At the DFT (PBEsol) level, the band of the O-C stretch of CH3 bonded to O (the 3rd highest in wavenumber of 3 such; one mode per cell) at the reacting site before the step O-Hf(OMe)3* + H2O → O-Hf(OH)(OMe)2* + MeOH (earlier: Hf(OMe)4 monomer binds at O-H and loses OMe as MeOH) on hydroxylated α-cristobalite SiO2(101) (single silanols, 4.9 OH/nm²) (1.6 nm² cell) shows an average length of the bonds undergoing the stretching vibration of 1.422 Å.